Calculated properties

## pristine (-111) facet of m-ZrO2, surface Zr atom (bonded to 6 O and H; 0.8 Å below the adsorbate-free surface's top heavy atom; one of 2 alike) beside reacted trisilylamine (split into SiH3 (on O) and H6NSi2 (on Zr)), adsorbed at a surface density of 0.75 × 10¹⁴ per cm²
PBEsol ΔSCF on r2SCAN+rVV10 geometries results
remark: its lab check passed, but had no case like this; its calibration, in a metal, may not carry over; other products may be lower; less sure for a transition metal in a compound
binding energy Eb of the zirconium 3d5/2 level with respect to the vacuum level of the surface without adsorbates (calibrated to one measured line): 186.28 eV